Within LAK on r2SCAN geometries, an O atom (bonded to 1 In, 1 Ga and 1 Zn; 2.90 Å from the defect) at an O vacancy holding two H (charge +2; as one H on metal and a hydroxyl; the missing O was bonded to 2 In, 1 Ga and 1 Zn; nearest metals Ga at 1.7 Å, Zn at 2.0 Å, In at 2.6 Å, In at 2.9 Å and Ga at 3.1 Å) in low-density amorphous InGaZnO₄ (5.53 g/cm³) (remark: such values missed their lab check; a learned potential made the glass) is found to have a ¹⁷O C_Q of 5.25 MHz.